compound, space group, functional, result
BaCoSbO5, "C2/c, no. 15", r²SCAN+U, average Ba Bader charge 1.63 e; average Co Bader charge 1.65 e; average Sb Bader charge 3.08 e; average O Bader charge -1.27 e
C12H23PSe, "P-1, no. 2", r²SCAN+rVV10, average C Bader charge -0.14 e; average H Bader charge 0.01 e; average P Bader charge 1.93 e; average Se Bader charge -0.57 e
LuHCl2, "P6_3/mmc, no. 194", r²SCAN+rVV10, average Lu Bader charge 2.03 e; average H Bader charge -0.62 e; average Cl Bader charge -0.71 e
La2EuSi2, P4/mbm, DFT (r2SCAN), average La Bader charge 1.17 e; average Eu Bader charge 0.79 e; average Si Bader charge -1.56 e
PdCuAl3, "P3m1, no. 156", DFT (r2SCAN), average Pd Bader charge -3.12 e; average Cu Bader charge -1.75 e; average Al Bader charge 1.62 e
Ru2VGe, "P4/mmm, no. 123", DFT (r2SCAN), average Ru Bader charge -0.71 e; average V Bader charge 1.18 e; average Ge Bader charge 0.24 e
Ba2BN2Cl, "I4_132, no. 214", DFT (r2SCAN), average Ba Bader charge 1.53 e; average B Bader charge 2.06 e; average N Bader charge -2.15 e; average Cl Bader charge -0.83 e
Y2Rh2Ge, "C2/c, no. 15", DFT (r2SCAN), average Y Bader charge 1.64 e; average Rh Bader charge -1.37 e; average Ge Bader charge -0.54 e
BaInCrF6, "P3m1, no. 156", r²SCAN+U, average Ba Bader charge 1.76 e; average In Bader charge 0.95 e; average Cr Bader charge 2.03 e; average F Bader charge -0.79 e
MgTi5Pt6, "Immm, no. 71", DFT (r2SCAN), average Mg Bader charge 1.61 e; average Ti Bader charge 1.42 e; average Pt Bader charge -1.45 e
NiAuBi3, C2/m, DFT (r2SCAN), average Ni Bader charge -0.30 e; average Au Bader charge -0.56 e; average Bi Bader charge 0.29 e
Co2Pd, "I4/mmm, no. 139", DFT (r2SCAN), average Co Bader charge 0.23 e; average Pd Bader charge -0.46 e